Simulation summary

Within r²SCAN, an O atom (bonded to 1 In, 1 Ga and 2 Zn at 1.93 to 2.15 Å) in amorphous multicomponent oxide with In, Ga and Zn cations in a mole ratio of 1:1:2 (quenched structure 6, no defects) (remark: such values missed their lab check; a learned potential made the glass) is found to have a quadrupole coupling C_Q of ¹⁷O of -2.47 MHz and a field-gradient asymmetry η of 0.40.